Computed values

Ra2Pt (space group Fd-3m, no. 227) by r²SCAN => density 7.33 g/cm³, energy above competing phases 9 meV/atom, cohesive energy 3.51 eV/atom, states at Fermi level 0.85 per eV per atom
TlScTe2 (space group I4/mcm) by r2SCAN+rVV10 => lowest optical vibration at Γ 22 cm⁻¹, highest vibration at Γ, with the longitudinal shift 278 cm⁻¹